First-principles data

PBEsol ΔSCF on r²SCAN+rVV10 geometries gives a C atom (in C5CrO5; bonded to O and Cr; C-O 1.15 Å, C-Cr 1.84 Å) of the adsorbed product of the step Cr(CO)6 → Cr(CO)5* + CO on OH-terminated m-HfO2(-111) (terminal OH: 2.3 nm⁻², bridging OH: 2.3 nm⁻²) (coverage 0.76 per nm²) (remark: its lab check passed, but had no case like this; the product may have lower forms; less sure, as electrons probably drifted into a level that the hole pulls down) a core-level C 1s binding energy (from the vacuum level of the adsorbate-free surface, calibrated to one measured line) of 291.77 eV.